Simulation summary

At the RPBE level, S at a vacancy of Al near Al on Cu's site in CuAl2 (space group I4/mcm) (remark: not checked against measurements) shows a formation energy relative to that of S on Cu's site of -0.40 eV.